Calculated properties

* SnInSb [P3m1, trigonal], (11-20) surface, 10.7-Å-thick slab: SevenNet-l3i5 (machine-learned potential) E_surf 0.31 J/m²
* Pt5Ni [Cmmm], (010) surface, 17.4 Å film: DFT (PBEsol) E_surf 2.12 J/m²
* ordered In0.6Al0.4P0.8As0.2 [Imm2, orthorhombic]: PET-MAD-S 1.6 (machine-learned potential) volume per atom 24.0 Å³ per atom
* AlCoMnB2 [Amm2, orthorhombic], (010) surface, 8.7-Å-thick slab: HSE06 hybrid DFT DOS near EF (about ±0.2 eV) 0.253 states/eV per atom
* PtFeTi2Sb2 [I-42d, tetragonal], (110) surface, 4.3-Å-thick slab: r2SCAN+rVV10 E_surf 1.81 J/m²
* Sn3TeSe8 [R-3m, rhombohedral], 2D sheet, layer count 1: HSE06+D3(BJ) (remark: doubtful: this k-mesh is coarse for a metal) ionization potential (IP) 5.94 eV
* Mo3V2 [R-3m, rhombohedral], (10-11) surface, 3.6-Å-thick slab: r2SCAN meta-GGA DOS near EF (about ±0.2 eV) 1.484 states/eV per atom
* indium bismuthide (InBi) [Pmmn, orthorhombic], (010) surface, 16.9-Å-thick slab: vdW-DF-cx (remark: doubtful: it includes the strain energy of another functional's geometry) E_surf 0.53 J/m²
* Zr8C3N4 [C2/m, monoclinic], neutral carbon-on-nitrogen antisite (site 3 of 3), 30-atom host supercell: HSE06 hybrid DFT DOS near EF (about ±0.4 eV) 0.184 states/eV per atom
* InAg4 [R-3m, rhombohedral], (10-11) surface, 5.1-Å-thick slab: r2SCAN+D3(BJ) vacuum work function 4.13 eV
* Bi2Pd4Hf3Sb2 [Fmm2, orthorhombic], neutral antimony monovacancy, 33-atom host supercell: WC calculated E_LUMO − E_HOMO 0.000 eV
* BiSnLa6 [P4/mmm, tetragonal], magnesium atom occupying a tin lattice site, 1/4 substitution: DFT (PBEsol) substitution energy E_sub 2.11 eV
* CdNaRbTeSe [Ama2, orthorhombic]: RS-DDH calculated E_gap 2.64 eV
* In2Ti4Hf2C [I4/mmm, tetragonal], neutral indium-on-titanium antisite, 36-atom simulation cell, with respect to the elemental phases: DFT (PBEsol) E_f 1.02 eV
* Sr2Ba2P2O [I4/mmm, tetragonal]: DFT-LDA stiffness matrix element C13 26.68 GPa, stiffness matrix element C33 102.6 GPa, stiffness matrix element C44 21.45 GPa, ν (Hill average) 0.260, polycrystalline longitudinal sound velocity 4.566 km/s, transverse sound velocity vt of the polycrystalline aggregate 2.602 km/s
* Ti2TaZn6 [P6/mmm]: DFT (PBEsol) (remark: without LO-TO splitting) highest phonon wavenumber at q = 0 (without LO–TO splitting) 272 cm-1
* Al5PSb4 [I-4], (100) surface, 4.7 Å film: DFT (PBEsol) E_surf 0.86 J/m²
* AlRh3Ca2Si4 [P-4m2, tetragonal], neutral calcium monovacancy, 30-atom simulation cell, with respect to the elemental phases: r2SCAN+SOC (remark: doubtful: it includes the strain energy of another functional's geometry) E_f 3.57 eV
* Ga6Sr [P4/mmm, tetragonal]: rMS-RPBEl DOS near EF (about ±0.4 eV) 0.291 states/eV per atom
* TaAu4 [C2/m], neutral H interstitial, 30-atom cell: r2SCAN meta-GGA largest displacement of a host atom 0.227 angstrom
* GeSe2 [Fdd2]: HSE06 hybrid DFT calculated E_gap 2.58 eV [expt.: GeSe2 (amorphous): optical gap 2.2 eV (optical absorption)]
* GaInBAs3 [Imm2, orthorhombic], cadmium atom occupying an indium lattice site, 1/5 substitution: HSE06 hybrid DFT calculated maximum bandgap in the neighbourhood of the Fermi energy 0.498 eV, calculated E_LUMO − E_HOMO 0.000 eV
* AgBrCl, 2D sheet: HSE06 hybrid DFT (remark: doubtful: the run may have ended in a false, metastable or unconverged electronic or spin state) vacuum work function 6.95 eV
* hexagonal tricobalt nitride: DFT-LDA DOS near EF (about ±0.4 eV) 1.230 states/eV per atom, spin polarization near the Fermi level -55.80 %, largest single-site spin moment (m_max) 1.014 μ_B